Computed values

PBEsol on r²SCAN geometries run on stack of HfO₂ (monoclinic, (010) orientation) between TiN(001) electrodes with its oxygen content raised by 3.7 atoms/nm², F on N's site (in the electrode's outer plane; nearest its centre are F at 0.0 Å, Ti at 2.2 Å and Ti at 2.3 Å) in a stack (remark: atoms' shifts narrowly missed their lab check; one small model of the interface) finished: defect-induced chemical shift of the nitrogen 1s binding energy (initial state, one atom, higher-valued of 2 environments at 3.0 Å from the defect centre) = 0.05 eV, initial-state N 1s binding energy shift due to the defect, for a single atom 3.1 Å from the defect centre = -0.02 eV, initial-state O 1s binding energy shift due to the defect, for a single atom 3.1 Å from the defect centre = 0.05 eV
PBEsol on HSE06 geometries run on Si₄O₅N₂/Si(001), interstitial H (charge +1; at the interface; nearest its centre are H at 0.0 Å, N at 1.0 Å and O at 1.7 Å) in a stack (remark: atoms' shifts narrowly missed their lab check; one small model of the interface) finished: initial-state N 1s binding energy shift due to the defect, for a single atom 2.8 Å from the defect centre = 0.67 eV, initial-state O 1s binding energy shift due to the defect, for a single atom 2.8 Å from the defect centre = 0.70 eV, initial-state Si 2p binding energy shift due to the defect, for a single atom 2.9 Å from the defect centre = 0.46 eV, initial-state Si 2p binding energy shift due to the defect, for a single atom 3.1 Å from the defect centre = 0.44 eV, initial-state O 1s binding energy shift due to the defect, for a single atom 3.1 Å from the defect centre = 0.57 eV, initial-state Si 2p binding energy shift due to the defect, for a single atom 3.2 Å from the defect centre = 0.58 eV
PBEsol on HSE06 geometries run on Si₃N₄ on the polar planes of GaN, N vacancy (charge +1; 3.7 Å into the amorphous Si3N4 from the interface at the Ga face (0001) of GaN; nearest its centre are Si at 1.5 Å, Si at 2.1 Å and N at 2.1 Å) in a stack (remark: atoms' shifts narrowly missed their lab check; one small model of the interface; includes a wider rearrangement of the stack) finished: defect-induced chemical shift of the nitrogen 1s binding energy (initial state, one atom, higher-valued of 2 environments at 3.5 Å from the defect centre) = 0.06 eV, initial-state N 1s binding energy shift due to the defect, for a single atom 3.6 Å from the defect centre = 0.01 eV, initial-state Si 2p binding energy shift due to the defect, for a single atom 3.6 Å from the defect centre = 0.81 eV
PBEsol on HSE06 geometries run on Si₃N₄/Si(001), interstitial H (charge -1; 1.1 Å into the amorphous Si3N4 from the interface; nearest its centre are H at 0.0 Å, Si at 1.5 Å and H at 2.1 Å) in a stack (remark: atoms' shifts narrowly missed their lab check; one small model of the interface) finished: initial-state N 1s binding energy shift due to the defect, for a single atom 2.8 Å from the defect centre = -0.31 eV, initial-state Si 2p binding energy shift due to the defect, for a single atom 2.8 Å from the defect centre = -0.46 eV, initial-state N 1s binding energy shift due to the defect, for a single atom 3.2 Å from the defect centre = -0.24 eV, initial-state Si 2p binding energy shift due to the defect, for a single atom 3.3 Å from the defect centre = -0.22 eV, initial-state N 1s binding energy shift due to the defect, for a single atom 3.3 Å from the defect centre = -0.72 eV, initial-state Si 2p binding energy shift due to the defect, for a single atom 3.4 Å from the defect centre = -0.31 eV
PBEsol on r²SCAN geometries run on MIM capacitor with TiN(001) electrodes, amorphous HfO₂ and amorphous SiO₂ dielectrics and 1.7 added O per nm², interstitial O (2.0 Å into the amorphous SiO2 from the electrode's outer plane; nearest its centre are O at 0.0 Å, Ti at 1.7 Å and Si at 1.8 Å) in a stack (remark: atoms' shifts narrowly missed their lab check; one small model of the interface) finished: initial-state contribution to the defect-induced N 1s binding-energy shift ΔE_B, averaged over 2 atoms at a distance of 3.1 Å from the defect center = -0.17 eV, initial-state O 1s binding energy shift due to the defect, for a single atom 3.1 Å from the defect centre = -0.07 eV, initial-state Si 2p binding energy shift due to the defect, for a single atom 3.2 Å from the defect centre = -0.44 eV, initial-state O 1s binding energy shift due to the defect, for a single atom 3.3 Å from the defect centre = -0.01 eV, initial-state contribution to the defect-induced Ti 2p binding-energy shift ΔE_B, averaged over 2 atoms at a distance of 3.5 Å from the defect center = -0.05 eV, initial-state O 1s binding energy shift due to the defect, for a single atom 3.6 Å from the defect centre = -1.64 eV
PBEsol on HSE06 geometries run on SiO₂ on the polar planes of GaN, O vacancy (charge 0; 1.2 Å into the amorphous SiO2 from the interface at the Ga face (0001) of GaN; nearest its centre are Si at 1.5 Å, Ga at 1.6 Å and O at 2.5 Å) in a stack (remark: atoms' shifts narrowly missed their lab check; one small model of the interface) finished: initial-state N 1s binding energy shift due to the defect, for a single atom 3.1 Å from the defect centre = 0.01 eV, initial-state O 1s binding energy shift due to the defect, for a single atom 3.1 Å from the defect centre = 0.13 eV, initial-state N 1s binding energy shift due to the defect, for a single atom 3.2 Å from the defect centre = -0.08 eV, initial-state O 1s binding energy shift due to the defect, for a single atom 3.5 Å from the defect centre = 0.09 eV, initial-state Ga 2p binding energy shift due to the defect, for a single atom 3.5 Å from the defect centre = 0.01 eV, initial-state Ga 2p binding energy shift due to the defect, for a single atom 3.6 Å from the defect centre = -0.02 eV